compound & system & functional & remark & Si 2p core-level shift relative to the same atom in the defect-free structure [eV] \\
\hline
SiO₂/Si(001) system with nitrogen incorporation & Si atom (bonded to 4 O at 1.60 to 1.63 Å; bonded to the added O; 2.2 Å into the amorphous SiO2 from the interface) at an N dangling bond (backed by two Si) with O in place of the N (charge 0; 1.9 Å into the amorphous SiO2 from the interface) in a stack & r2SCAN ΔSCF on HSE06 geometries & atoms' shifts narrowly missed their lab check; one small model of the interface; the frozen core made Si's shifts 12% too large in test molecules & 0.45 \\